Q: What does DD-RSH-CAM give for argon at an interstitial site in rhombohedral Bi2Se3 (space group No. 166)?
A: The nearest-neighbour distance d_NN of Ar (neighbour: Se), charge 0 is 3.02 Å.